DFT results

- MgHg4Te5 in I-4m2, (001) surface, ending in half a plane of Hg over Te, Hg, Te, Hg, Te and Hg, from the bulk band edges: HSE VBM depth below vacuum 5.18 eV
- triclinic Nb2Se9(01-1) surface in No. 2, 3 Se termination above 2 Se, from the bulk band edges: HSE VBM depth below vacuum 5.30 eV
- anti-Ruddlesden-Popper Ca4Sb2O(001) surface in No. 139, Ca termination above Sb, from the bulk band edges: HSE VBM depth below vacuum 4.10 eV
- wurtz-stannite AgCd2GaSe4 in Pmn21, (010) surface, ending in Cd2Se2 over GaSe, from the bulk band edges: HSE VBM depth below vacuum 6.32 eV
- tetragonal AgCuInGaTe4(101) surface in No. 82, Te termination above In, from the bulk band edges: HSE VBM depth below vacuum 5.28 eV
- Cu2B2SeS3 in C2, (11-1) surface, ending in S over CuB, from the bulk band edges: HSE VBM depth below vacuum 5.71 eV
- monoclinic AlV3O9(10-1) surface in No. 15, O termination above O, from the bulk band edges: HSE VBM depth below vacuum 10.09 eV
- melilite-type Sr2MnSi2O7(110) surface, half a plane of Mn termination above 2 O, from the bulk band edges: HSE VBM depth below vacuum 5.29 eV
- monoclinic Ca2ZnAsN(001) surface in No. 11, Ca termination above As, from the bulk band edges: r²SCAN VBM depth below vacuum 2.43 eV
- C7H12AgNO3S in C2, (100) surface, ending in H over C, half a plane of H, Ag, S and H, from the bulk band edges: r2SCAN+rVV10 VBM depth below vacuum 4.71 eV
- orthorhombic K2HgCl4·H2O(001) surface in No. 55, 2 H termination above 2 Cl, from the bulk band edges: HSE VBM depth below vacuum 7.44 eV
- Sr2BiGaO6 in I4/m, (001) surface, ending in Sr2O2 over BiGaO4, from the bulk band edges: HSE VBM depth below vacuum 4.96 eV
- orthorhombic yttrium borate(100) surface in No. 63, YBO3 termination above O, from the bulk band edges: HSE VBM depth below vacuum 7.24 eV
- Sr9Cu2Zn4O14 in C2/m, (20-1) surface, ending in half a plane of Sr over SrZn, from the bulk band edges: r²SCAN VBM depth below vacuum 3.10 eV
- trigonal Bi2Mg4O9(01-11) surface in No. 165, O termination above Mg and O, from the bulk band edges: HSE VBM depth below vacuum 7.16 eV
- AgCuAl2Se4 in I-42m, (102) surface, ending in Se over AgCuAl2Se2, from the bulk band edges: r²SCAN VBM depth below vacuum 5.32 eV